Computed values

[PBEsol] Ta2Os5GeB2 (P4/mbm, no. 127): incompressibility = 335 GPa
[r²SCAN+rVV10] magnesium palladium thallium antimonide MgPd3TlSb (P3m1, no. 156): incompressibility = 116 GPa